Computed values

| formula | symmetry | method | maximum polar LO phonon wavenumber [1/cm] |
|---|---|---|---|
| rhombohedral yttrium niobium oxide (Y6NbO12) | R-3, #148 | r²SCAN and PBEsol | 576 |